Calculated properties

According to PBEsol, ordered ZnS0.5Te0.5 in R3m, rhombohedral (-1.6% biaxial strain in the (0001) plane) has an a-axis lattice constant of 3.982 Å, a c lattice constant of 20.06 Å, a mass per unit volume of 5.253 g cm⁻³, an average nearest-neighbor distance of 2.387 Å, a smallest first-neighbour distance of zinc of 2.304 Å and a maximum first-shell bond length around zinc of 2.621 Å.

At the PBEsol level, Ga2NP in P3m1, trigonal (-3% biaxial strain in the (0001) plane) shows an a-axis lattice constant of 3.408 Å, a c lattice constant of 17.62 Å, a mass per unit volume of 5.182 g cm⁻³, an average nearest-neighbor distance of 2.073 Å, a smallest first-neighbour distance of phosphorus of 2.224 Å and a maximum first-shell bond length around phosphorus of 2.360 Å.

At the PBEsol level, ordered Cd0.75Mg0.25Se in Cmmm, orthorhombic shows an a-axis lattice constant of 7.912 Å, a cell parameter along the b axis of 11.20 Å, a c lattice constant of 3.959 Å, a mass per unit volume of 6.413 g cm⁻³ and an average nearest-neighbor distance of 2.784 Å.

According to PBE, Al6Co2Mo3 in P-1, triclinic has an a-axis lattice constant of 3.835 Å, a cell parameter along the b axis of 4.804 Å and a c lattice constant of 9.666 Å.

At the PBE level, AlIn5P6 in Pm, monoclinic (+2% biaxial strain in the (001) plane) shows an a-axis lattice constant of 7.343 Å, a cell parameter along the b axis of 4.241 Å, a c lattice constant of 10.08 Å, a mass per unit volume of 4.164 g cm⁻³, an average nearest-neighbor distance of 2.529 Å and a smallest first-neighbour distance of indium of 2.564 Å.

According to r2SCAN, ordered PdSi0.25Ge0.75 in P21/m, monoclinic (at 6 GPa) has an a-axis lattice constant of 5.678 Å, a cell parameter along the b axis of 3.460 Å, a c lattice constant of 12.38 Å, a mass per unit volume of 9.170 g cm⁻³, an average nearest-neighbor distance of 2.461 Å and a smallest first-neighbour distance of silicon of 2.412 Å.

According to PBEsol, SnGe4SSe4 in C2/m, monoclinic has an a-axis lattice constant of 13.13 Å, a cell parameter along the b axis of 3.956 Å, a c lattice constant of 9.728 Å, a mass per unit volume of 5.717 g cm⁻³, an average nearest-neighbor distance of 2.734 Å and a β (conventional cell) of 119.5 °.

According to PBEsol, Cr2WTiC2 in P4mm, tetragonal has an a-axis lattice constant of 3.021 Å, a c lattice constant of 7.005 Å, a mass per unit volume of 9.344 g cm⁻³, an average nearest-neighbor distance of 1.980 Å, a smallest first-neighbour distance of tungsten of 2.098 Å and a maximum first-shell bond length around tungsten of 2.136 Å.

According to PBE+D3(BJ), Mo3NbS8 in P-6m2, hexagonal has an a-axis lattice constant of 3.186 Å, a c lattice constant of 23.98 Å, a mass per unit volume of 5.022 g cm⁻³, an average nearest-neighbor distance of 2.415 Å, a smallest first-neighbour distance of niobium of 2.441 Å and a maximum first-shell bond length around niobium of 2.441 Å.

At the PBE level, an ultrathin sheet of boron nitride shows an a-axis lattice constant of 2.511 Å, an average nearest-neighbor distance of 1.450 Å, a vertical distance between the top and bottom atoms of 0.000 Å, a smallest first-neighbour distance of boron of 1.450 Å and a maximum first-shell bond length around boron of 1.450 Å.

According to r2SCAN+D3(BJ), TiPt3SSe7 in Pm (at 3 GPa) has an a-axis lattice constant of 6.230 Å, a cell parameter along the b axis of 3.636 Å, a c lattice constant of 10.49 Å, a mass per unit volume of 8.508 g cm⁻³, an average nearest-neighbor distance of 2.457 Å and a smallest first-neighbour distance of selenium of 2.476 Å.

At the PBEsol level, Sn2CGe in Pm, monoclinic shows an a-axis lattice constant of 6.302 Å, a cell parameter along the b axis of 2.790 Å, a c lattice constant of 8.856 Å, a mass per unit volume of 6.966 g cm⁻³, an average nearest-neighbor distance of 2.216 Å and a β (conventional cell) of 99.63 °.

According to PBEsol, AlInPAs in R3m, rhombohedral (+2% biaxial strain in the (10-10) plane) has an a-axis lattice constant of 4.052 Å, a c lattice constant of 20.50 Å, a mass per unit volume of 4.164 g cm⁻³, an average nearest-neighbor distance of 2.488 Å, a smallest first-neighbour distance of arsenic of 2.478 Å and a maximum first-shell bond length around arsenic of 2.588 Å.

According to r2SCAN, Ta7ZrC8 in P2/m, monoclinic (at 2.5 GPa) has an a-axis lattice constant of 5.490 Å, a cell parameter along the b axis of 3.171 Å, a c lattice constant of 10.51 Å, a mass per unit volume of 13.40 g cm⁻³, an average nearest-neighbor distance of 2.229 Å and a smallest first-neighbour distance of tantalum of 2.210 Å.

At the PBE level, chalcostibite-type copper antimony diselenide shows an a-axis lattice constant of 6.465 Å, a cell parameter along the b axis of 4.046 Å, a c lattice constant of 15.03 Å, a mass per unit volume of 5.800 g cm⁻³, an average nearest-neighbor distance of 2.478 Å and a smallest first-neighbour distance of copper of 2.416 Å.

According to LDA, In2Cd3SiO8 in Cm, monoclinic has an a-axis lattice constant of 17.86 Å, a cell parameter along the b axis of 3.168 Å, a c lattice constant of 6.342 Å, a mass per unit volume of 6.769 g cm⁻³, an average nearest-neighbor distance of 2.003 Å and a β (conventional cell) of 98.71 °.

According to PBEsol, MnTaGe4 in C2/m, monoclinic has an a-axis lattice constant of 8.850 Å, a cell parameter along the b axis of 3.317 Å, a c lattice constant of 6.482 Å, a mass per unit volume of 9.861 g cm⁻³, an average nearest-neighbor distance of 2.629 Å and a β (conventional cell) of 111.3 °.

According to PBE, GaNi2Dy in Pnma, orthorhombic has an a-axis lattice constant of 7.128 Å, a cell parameter along the b axis of 6.539 Å and a c lattice constant of 5.520 Å.

At the PBE level, SnCdFe3 in R3m, rhombohedral shows an a-axis lattice constant of 5.297 Å, a c lattice constant of 19.90 Å, a mass per unit volume of 8.211 g cm⁻³, an average nearest-neighbor distance of 2.574 Å, a smallest first-neighbour distance of tin of 2.663 Å and a maximum first-shell bond length around tin of 3.061 Å.

At the r2SCAN level, SnGe2Si3N8 in Pm, monoclinic (at 15 GPa) shows an a-axis lattice constant of 7.524 Å, a cell parameter along the b axis of 2.981 Å, a c lattice constant of 7.715 Å, a mass per unit volume of 4.968 g cm⁻³, an average nearest-neighbor distance of 1.748 Å and a smallest first-neighbour distance of silicon of 1.703 Å.

According to PBE+D3(BJ), ReTiS2Se2 in P-6m2, hexagonal (-1.5% biaxial strain in the (0001) plane) has an a-axis lattice constant of 3.260 Å, a c lattice constant of 11.77 Å, a mass per unit volume of 6.993 g cm⁻³, an average nearest-neighbor distance of 2.466 Å, a smallest first-neighbour distance of rhenium of 2.520 Å and a maximum first-shell bond length around rhenium of 2.520 Å.

According to PBE, InBSb2 in P-4m2 (+2% biaxial strain in the (001) plane) has an a-axis lattice constant of 4.192 Å, a c lattice constant of 6.164 Å, a mass per unit volume of 5.658 g cm⁻³, an average nearest-neighbor distance of 2.520 Å, a smallest first-neighbour distance of antimony of 2.426 Å and a maximum first-shell bond length around antimony of 2.426 Å.

At the rev-vdW-DF2 level, molybdenum ditelluride in Pa-3, cubic (at 1.5 GPa) shows an a-axis lattice constant of 6.689 Å, a mass per unit volume of 7.793 g cm⁻³, an average nearest-neighbor distance of 2.762 Å and a mean distance between the tellurium site and the 3 closest atoms of 2.762 Å. In experiments on MoTe2 (P63/mmc) at ambient pressure, the density is 7.7 g/cm³.

At the PBEsol level, zinc silicon nitride in R3m, rhombohedral (-2.4% biaxial strain in the (0001) plane) shows an a-axis lattice constant of 2.985 Å, a c lattice constant of 15.69 Å, a mass per unit volume of 4.998 g cm⁻³, an average nearest-neighbor distance of 1.764 Å, a smallest first-neighbour distance of nitrogen of 1.645 Å and a maximum first-shell bond length around nitrogen of 2.080 Å.

At the LDA level, alpha-cristobalite-like carbon dioxide shows an a-axis lattice constant of 3.979 Å, a c lattice constant of 5.508 Å, a mass per unit volume of 3.353 g cm⁻³, an average nearest-neighbor distance of 1.363 Å and a d_min(C–any atom) of 1.363 Å. In experiments on CO2 (solid, Pa-3), the density is 1.563 g/cm³ (dry ice).

According to PBE+U, Ni2K2Ge2O7 in P-31m, trigonal has an a-axis lattice constant of 5.242 Å and a c lattice constant of 6.805 Å.

According to r2SCAN, CdGa in Pnma (remark: doubtful) has an a-axis lattice constant of 5.758 Å and a c lattice constant of 7.092 Å.

According to rev-vdW-DF2, ZnNiN2Cl2 in Amm2, orthorhombic has an a-axis lattice constant of 3.415 Å, a cell parameter along the b axis of 3.294 Å, a c lattice constant of 16.21 Å, a mass per unit volume of 4.062 g cm⁻³ and an average nearest-neighbor distance of 1.994 Å.

According to PBE, CdZnO2 in Pmc21 (+1% uniaxial strain along [001]) has an a-axis lattice constant of 3.420 Å, a cell parameter along the b axis of 6.026 Å, a c lattice constant of 5.616 Å, a mass per unit volume of 6.020 g cm⁻³, an average nearest-neighbor distance of 2.053 Å and a smallest first-neighbour distance of oxygen of 1.991 Å.

At the PBE level, Al2GaN3 in P3m1, trigonal (-3% biaxial strain in the (0001) plane) shows an a-axis lattice constant of 3.063 Å, a c lattice constant of 15.52 Å, a mass per unit volume of 4.364 g cm⁻³, an average nearest-neighbor distance of 1.888 Å, a smallest first-neighbour distance of gallium of 1.909 Å and a maximum first-shell bond length around gallium of 1.973 Å.

At the PBE+D3(BJ) level, NbPBr in P-6m2, hexagonal (-1.5% biaxial strain in the (0001) plane) shows an a-axis lattice constant of 3.310 Å, a c lattice constant of 24.36 Å, a mass per unit volume of 5.857 g cm⁻³, an average nearest-neighbor distance of 2.544 Å, a smallest first-neighbour distance of niobium of 2.435 Å and a maximum first-shell bond length around niobium of 2.678 Å.

At the PBE level, Al2Ga5P2As5 in R3m, rhombohedral (-1.5% uniaxial strain along [1-100]) shows an a-axis lattice constant of 3.972 Å, a c lattice constant of 68.96 Å, a mass per unit volume of 4.394 g cm⁻³, an average nearest-neighbor distance of 2.429 Å, a smallest first-neighbour distance of aluminum of 2.411 Å and a maximum first-shell bond length around aluminum of 2.482 Å.